Simulation summary

Calculations on an isolated slab with 8 metal-atom layers built from bulk ferroelectric Pca21 ZrO$_{2}$ in the (110) orientation (top and bottom surfaces each with 1 adsorbed HF per 37 Å² cell, polar direction c) with PBEsol on r2SCAN+rVV10 geometries (remark: not checked against measurements) yield a surface energy (mean of both faces, relative to the crystal and free HF at 0 K) of 0.44 J/m², an energy relative to the bulk monoclinic (P21/c) phase and free HF at 0 K of 179.6 meV per cation, an energy of the crystal that it was cut from relative to the bulk monoclinic (P21/c) phase of 52.3 meV per cation and an energy change from the bare film (per HF taken up, negative if favorable) of -2.523 eV.
With DD-r2SCAN, we obtain for the fluorine-vacancy pair ($\mathrm{F_{O}}$–$\mathrm{Va_{Ge}}$) in alpha-quartz GeO$_{2}$ (energetically preferred configuration in each charge state) (remark: the supercell may bias an open shell's anisotropy; not checked against measurements) a slope of the formation energy with tensile biaxial strain in the (001) plane (charge 0) of 86 meV/%, a slope of the formation energy with tensile strain under uniaxial stress along [100] (charge 0, minimum over orientations) of -21 meV/% and a slope of the formation energy with tensile strain under uniaxial stress along [100] (charge 0, maximum over orientations) of 121 meV/%.
Calculations on the reaction Si-H* + Hf(MeCp)2Me(OMe) → Si-Hf(MeCp)2Me* + MeOH (Hf(MeCp)2Me(OMe) = methoxo(methyl)bis(methylcyclopentadienyl)hafnium) on H/Si(100)-(2×1) at one H per dimer atom (1.18 nm² slab cell, gas phase at 10 Pa) with transition-state theory on rev-vdW-DF2//r2SCAN+rVV10 (remark: this method missed its lab check on sticking probabilities; a lower path may exist; the saddle may be that of another motion; with estimated vibrations) yield a log10 of the net rate per site in s⁻¹, ignoring competing reactions (150 °C) of -13.8, a log10 of the net rate per site in s⁻¹, ignoring competing reactions (250 °C) of -11.8, a log10 of the net rate per site in s⁻¹, ignoring competing reactions (350 °C) of -10.4 and a log10 of the net rate per site in s⁻¹, ignoring competing reactions (450 °C) of -9.4.
Calculations on the γ-line for a rigid shift of 1/2[1$\bar{1}$1] on the (110) plane of CoAl (Pm$\bar{3}$m, no. 221) (ε$_{∥}$ = +2% (biaxial, in-plane, tension positive)) with LDA on r2SCAN geometries (remark: not checked against measurements) yield a unstable stacking fault energy (relaxed only along the normal) of 1486 mJ/m² and a fault energy after the whole slip (relaxed only along the normal) of 1458 mJ/m².
With r²SCAN, we obtain for an arsenic dopant on an oxygen site in ceria (CeO$_{2}$) a Bader charge of the As atom (defect charge +7) of 2.69 e, a Bader charge of the As atom (defect charge +5) of 1.71 e, a Bader charge of the As atom (defect charge +3) of 0.94 e and a Bader charge of the As atom (defect charge +1) of 0.16 e.
With HSE06 on r2SCAN geometries, we obtain for a Zn atom (bonded to 4 O at 1.92 to 2.03 Å) in amorphous 1:1:4 indium-gallium-zinc oxide (quenched sample no. 2, free of defects) (remark: such values missed their lab check; a learned potential made the glass) a quadrupole coupling C_Q of ⁶⁷Zn of -21.3 MHz.
Calculations on the gas-phase dissociative electron attachment e⁻ + VOF2 → VOF⁻ + F with r2SCAN-D4//ωB97X-D3(BJ) (remark: not checked against measurements) yield a thermochemical threshold energy at 0 K of 4.27 eV.
Calculations on a silicon antisite on the nitrogen site in beta-Si$_{3}$N$_{4}$ (charge -1, on the N site with 3 Si at 1.73 to 1.74 Å, atom: Si with 3 Si at 2.12 to 2.17 Å, part of the defect) with PBEsol ΔSCF on r2SCAN geometries (remark: such values missed their lab check; the frozen core may make Si's shifts 10 to 20% too large) yield a core-level Si 2p binding-energy shift (relative to the perfect crystal) of -4.84 eV.
Calculations on the reaction SiCl2(g) → SiCl2* (addition to dangling bonds; the Si atom bridges the two sites) at an atom of a step's edge and the lower terrace's nearest (bare Si and bare C) on 4H-polytype SiC, (000$\bar{1}$) surface with bilayer steps, remaining dangling bonds terminated by H (lateral cell area of 2.62 nm²) with RPBE//r2SCAN+rVV10 (remark: not checked against measurements) yield a reaction energy (from the separated reactants to the product) of -2.87 eV.
With rev-vdW-DF2//r2SCAN+rVV10, we obtain for MoO$_{2}$Cl$_{2}$ on anatase TiO$_{2}$(101) after fluorination to 5.2 terminal and 5.2 bridging F per nm² (associative (non-dissociative) adsorption at 0.86 nm⁻²) (remark: not checked against measurements; at best metastable, as a reacted form is lower in r2SCAN+rVV10) an adsorption energy (negative if bound) of -0.30 eV.
Calculations on an O atom (neighbours Zn at 1.98 Å (which has 3 O), Zn at 1.99 Å (5 O), Zn at 2.00 Å (5 O), Zn at 2.01 Å (4 O); 2.72 Å from the defect) at an O vacancy holding two H (charge +1; as two H on metals; the missing O was bonded to 1 In and 3 Zn; nearest metals Zn at 1.9 Å, Zn at 2.1 Å, Zn at 2.2 Å, In at 2.4 Å and Zn at 3.0 Å) in amorphous InZnO_x (In/Zn = 1/3) with r²SCAN (remark: a learned potential made the glass; the structure isn't a minimum in HSE06; this form is never the stable one in HSE06) yield an isotropic ¹⁷O hyperfine coupling of -10.4 MHz, a principal ¹⁷O hyperfine value (smallest in size) of 1.2 MHz, a principal ¹⁷O hyperfine value (middle in size) of 1.3 MHz and a principal ¹⁷O hyperfine value (largest in size) of -33.6 MHz.
Calculations on a zirconium dopant on a dysprosium site in Dy$_{2}$O$_{3}$ (Ia$\bar{3}$, no. 206) (Wyckoff 8a site, 6-fold coordinated by O, mean neighbour distance 2.28 Å) with HSE06 (remark: a lower state may be missing; a further charge may be stable; this method missed its lab check) yield a highest stable charge of 1 e.
With transition-state theory on optB88-vdW//r2SCAN+rVV10, we obtain for the reaction OH* + PhSH → SPh* + H2O (PhSH = benzenethiol) on methylated amorphous SiO2 (a model of SiOCH), with 2.8 Si-CH3 and 1.4 OH per nm² (1.45 nm² cell, gas at 10 Pa) (remark: not checked against measurements; one patch of a glass that a learned potential made; the slab may have a lower form) a Arrhenius activation energy of desorption of the gaseous product (250 °C) of 0.28 eV and a log10 of the rate constant of desorption of the gaseous product in s⁻¹ (250 °C) of 11.7.
Calculations on an O atom (bonded to 3 Ga and 1 Zn; 2.54 Å from the defect) at interstitial H (charge +1; as a hydroxyl; nearest metals Ga at 2.4 Å, In at 2.6 Å, Ga at 2.8 Å, Ga at 2.9 Å and Zn at 3.0 Å) in amorphous InGaZnO$_{4}$ (a-InGaZnO$_{4}$) with r²SCAN (remark: such values missed their lab check; a learned potential made the glass; includes a lasting rearrangement of the glass) yield a quadrupole coupling C_Q of ¹⁷O of -1.80 MHz and a field-gradient asymmetry η of 0.48.
Calculations on a 3-monolayer-thick InSe film stacked AbbA/BccB/CaaC from bottom to top (planes listed from the bottom, A/B/C for anions, vertical displacement field given as D/ε0, positive values point upward, coordinates frozen, lower vacuum potential subtracted from upper, not counting the external field's own drop) with r2SCAN+rVV10 (remark: not checked against measurements) yield an electrostatic potential step at -2 V/nm of -4324.0 mV, an electrostatic potential step at -1 V/nm of -2163.0 mV, an electrostatic potential step at -0.4 V/nm of -866.1 mV, an electrostatic potential step at 0 V/nm of -1.3 mV, an electrostatic potential step at 0.4 V/nm of 863.5 mV and an electrostatic potential step at 1 V/nm of 2160.4 mV.
With r²SCAN, we obtain for the silicon–vacancy pair moving on the titanium sublattice in hexagonal close-packed Ti (path: the lowest for long-range travel within one plane) a migration barrier of 1.20 eV.